Calculated properties

1. monoclinic (P21/c) HfO2 with Sr on 3.12% of the cation sites and compensating vacancies on 1.56% of the O sites, stress-free, one quasi-random Hf31SrO63 cell: LDA mean static permittivity (at fixed strain) 17.5, lowest principal static permittivity (at fixed strain) 14.4, middle principal static permittivity (at fixed strain) 18.3, highest principal static permittivity (at fixed strain) 19.7
2. AbBcA BaCcB configuration of double-layer Ga2S3 (α-In2Se3 structure type, outer cations tetrahedral, inner cations octahedral), stacking order: bottom → top, anions: uppercase: optB86b-vdW (remark: not checked against measurements; sensitive to the choice of valence shells) interlayer spacing between the facing atomic planes 3.072 Å
3. gas-phase ion-pair formation e⁻ + Al(OMe)2 → Al(OMe)⁺ + OCH3⁻ + e⁻: B2GP-PLYP-D3(BJ)//ωB97X-D3(BJ) (remark: not checked against measurements) thermochemical threshold energy at 0 K 9.89 eV
4. wurtzite-structure GaN with 8.33% of its cation sites occupied by B, (0001) film, equibiaxial strain -3%, one SQS realization (Ga44B4N48), single polarization domain: r2SCAN+rVV10 (remark: functionals disagree widely) clamped-ion piezoelectric constant e33 -0.98 C/m², internal-strain part of the piezoelectric constant e33 1.04 C/m²
5. t-ZrO2 (110) slab in vacuum (P42/nmc, 6 cation layers), orientation given for a 3.6 × 3.6 × 5.2 Å bulk cell, each surface carrying 4 adsorbed H2O per 26 Å²: PBEsol on r2SCAN+rVV10 geometries (remark: the same calculation in r2SCAN+rVV10 missed its lab check) surface energy (mean of both faces, relative to the crystal and free H2O at 0 K) -1.16 J/m², energy change from the bare film (per H2O taken up, negative if favorable) -1.230 eV
6. gas-phase ion-pair formation e⁻ + AlH2(OSiMe3) → AlH2⁺ + OSiMe3⁻ + e⁻: CCSD(T)//ωB97X-D3(BJ) (remark: not checked against measurements) thermochemical threshold energy at 0 K 9.94 eV
7. gaseous GeMe(NMe2), name: (dimethylamido)(methyl)germanium: B2GP-PLYP-D3(BJ)//ωB97X-D3(BJ) (remark: not checked against measurements) vertical ionization energy 8.17 eV, adiabatic ionization energy 7.77 eV, adiabatic electron affinity 0.03 eV, anion vertical detachment energy 0.37 eV
8. SiCl4(ads) on the mixed Si–Ti termination of C54-TiSi2(131) (unit cell edges a < b < c): rev-vdW-DF2 (remark: this method missed its lab check) adsorption energy (negative if bound) -0.80 eV, formation energy (against HCl(g), SiH4(g) and H2(g)) -3.96 eV